First-principles data

Compound	Case	Functional	Remark	C 1s XPS peak position on a binding-energy scale zeroed at the adsorbate-free surface's vacuum level and calibrated with one measured line [eV]
amorphous InGaZnO4 surface at a coverage of 6.9 OH per nm²	C atom (in C3H8AlO2; bonded to H, O and 2 C) of the adsorbed product of the step O-AlMe(OiPr)* + H2O → O-Al(OH)(OiPr)* + CH4 (earlier: AlMe2(OiPr) monomer binds at O-H and loses Me as CH4), coverage 0.86 per nm²	PBEsol ΔSCF on r2SCAN+rVV10 geometries	its lab check passed, but had no case like this; one small patch, and a learned potential made the glass; the surface is metastable, as it has a lower form; the product may have lower forms	291.40
dried a-SiO2 slab with a free OH coverage of 1.4 nm⁻² and strained Si exposed at the surface	C atom (in C2H5O; bonded to 2 H, O and C) of reacted Si(OEt)4 (split into C6H15O3Si (on O) and C2H5O (on Si)), coverage 0.69 per nm²	HSE06 ΔSCF on r2SCAN+rVV10 geometries	its lab check passed, but had no case like this; one small patch, and a learned potential made the glass; the surface is metastable, as it has a lower form; other products may be lower	292.27